## amorphous InGaZnO4 (a-InGaZnO4), O atom (bonded to 1 Ga and 3 Zn; 3.77 Å from the defect) at interstitial H (charge -1; as H on metal; nearest metals In at 1.8 Å, Zn at 2.0 Å, In at 2.2 Å, In at 2.7 Å and Zn at 2.8 Å)
HSE06 on r2SCAN geometries results
remark: such values missed their lab check; a learned potential made the glass; usually not the lowest form at this charge
quadrupole coupling C_Q of ¹⁷O: -1.58 MHz